Calculated properties

[transition-state theory on r2SCAN+rVV10] Si(111) surface with each topmost Si atom bonded to one H atom, etch step (*Si)GeI3 + H2O(g) → *SiH + GeI3(OH)(g) (H2O breaking the last Ge-Si back bond), cell area 1.15 nm² (remark: this method missed its lab check on barriers; a lower path may exist; a structure isn't fully relaxed): log10(r/s⁻¹) for barrier crossing per vacant site from the gas at 1 Torr and 25 °C = -30.4, log10(r/s⁻¹) for barrier crossing per vacant site from the gas at 1 Torr and 250 °C = -16.2, log10(r/s⁻¹) for barrier crossing per vacant site from the gas at 1 Torr and 600 °C = -8.5, decadic logarithm of the barrier-crossing rate constant in s⁻¹ from the adsorbed state at 25 °C = -25.7, decadic logarithm of the barrier-crossing rate constant in s⁻¹ from the adsorbed state at 250 °C = -10.0, decadic logarithm of the barrier-crossing rate constant in s⁻¹ from the adsorbed state at 600 °C = -1.7
[transition-state theory on rev-vdW-DF2//r2SCAN+rVV10] H-passivated Ge(111), reaction GeH3SiH3(g) + H* → SiH3* + GeH4(g) (exchange with a surface group; the two bonds swap partners) at a surface Ge atom, 1.25 nm² supercell (remark: not checked against measurements): log10(rate/s⁻¹) per free site from the gas at 1 Torr, 300 °C = -13.1, log10(rate/s⁻¹) per free site from the gas at 1 Torr, 400 °C = -10.7, log10(rate/s⁻¹) per free site from the gas at 1 Torr, 500 °C = -8.9, log k (base 10, s⁻¹) referenced to the adsorbed state, T = 300 °C = -4.0, log k (base 10, s⁻¹) referenced to the adsorbed state, T = 400 °C = -1.5
[transition-state theory on r2SCAN+rVV10] α-cristobalite SiO2(101) at a single-silanol coverage of 4.9 groups/nm², etch step (*CH2)(*O)2SiF + H(g) → (*CH2)(*O)SiHF + *O• (H• breaking the Si-O back bond, from the Si side; CH2 in place of one of the site's O neighbours), cell area 1.63 nm² (remark: this method missed its lab check on barriers; a lower path may exist; semilocal DFT tends to lower or remove radicals' barriers; the saddle may be that of another motion): log10(r/s⁻¹) for barrier crossing per vacant site from the gas at 1 Torr and 25 °C = -31.3, log10(r/s⁻¹) for barrier crossing per vacant site from the gas at 1 Torr and 250 °C = -15.8, log10(r/s⁻¹) for barrier crossing per vacant site from the gas at 1 Torr and 600 °C = -7.5
[transition-state theory on HSE06-D3(BJ)//r2SCAN+rVV10 with a ωB97M-V cluster correction] β-Si3N4(0001) (F: 6.0 nm⁻², NH: 6.0 nm⁻²), etch step (*N)2(*NH)SiF + HF(g) → (*N)(*NH)SiF2 + *NH (HF breaking the Si-N back bond (to *N)), cell area 1.50 nm² (remark: r2SCAN+rVV10 missed its lab check on barriers): log10(r/s⁻¹) for barrier crossing per vacant site from the gas at 1 Torr and 25 °C = -15.3, log10(r/s⁻¹) for barrier crossing per vacant site from the gas at 1 Torr and 250 °C = -7.8, log10(r/s⁻¹) for barrier crossing per vacant site from the gas at 1 Torr and 600 °C = -3.8, decadic logarithm of the barrier-crossing rate constant in s⁻¹ from the adsorbed state at 25 °C = -8.1